Simulation summary

harmonic transition-state theory on r2SCAN+rVV10//rev-vdW-DF2 predicts that the reaction H2* → 2 H* on Mo(110) precovered with 2.3 PhEt per nm² (1.75 nm² cell, PhEt: ethylbenzene) (remark: the same calculation in rev-vdW-DF2 missed its lab check on clean surfaces' barriers) has a lg(k$_{rev}$/s⁻¹) at 300 °C, site-normalised, unit coverages of 3.8 and a log10(reaction probability per collision from the gas) at 300 °C, site blocking by the layer ignored of 0.0.
r2SCAN-D4//ωB97X-D3(BJ) predicts that gaseous POF2 (name: difluorooxophosphorus) (remark: not checked against measurements) has a vertical ionization potential of 11.43 eV, an AIE of 10.15 eV, a vertical electron affinity of 2.13 eV, an EA (adiabatic) of 3.00 eV and an anion VDE of 3.60 eV.